Simulation summary

Crystal, System, Theory, Calculated thin-slab E_g including surface states prior to reaction [eV], "Calculated E_gap (thin slab, incl. surface states, TS) [eV]", "Calculated E_LUMO − E_HOMO of the thin slab after the step (surface states counted, any volatile product removed) [eV]"
α-cristobalite SiO2(101) surface with 4.9 single silanol groups/nm², "reaction O-H* + InEt3 → O-InEt2* + C2H6 (first ligand exchange), slab area 1.63 nm² per cell", r²SCAN+rVV10, 6.71, 4.21, 4.55